DFT results

rev-vdW-DF2 run on MoSTe (P3m1, #156), biaxial ε∥ = +1%, (0001) plane finished: lattice parameter a = 3.391 Å, length of lattice vector c = 26.29 Å, mass density = 6.483 g/cm³, mean NN distance = 2.563 Å, shortest S nearest-neighbour distance = 2.437 Å, first-shell S bond distance (max.) = 2.464 Å